Computed values

r2SCAN+rVV10 run on amorphous SiO2 of ordinary density, built by bond switching, one NH3 molecule, at one cell's bottleneck, in a ring of 7 Si and 7 O atoms, centred 2.23 Å from the nearest atom of the undisturbed glass, closest contact H to O 1.87 Å (remark: the glass is a bond-switching model; a lower path may be missing) finished: jump distance = 3.6 Å, maximum host-atom displacement between the endpoints of the migration step = 0.4 Å, activation energy for that single hop out of the shallower well (coarser computational settings) = 0.44 eV, energy barrier for that single jump from its lower-energy side at coarser settings = 0.61 eV